Computed values

Y2HfGeO7 (Cm, monoclinic), at p = 7.5 GPa
functional: r2SCAN+rVV10
mean atomic volume: 12 Å3/atom

MgMnSe2 (P-4m2)
functional: LDA
mean atomic volume: 24 Å3/atom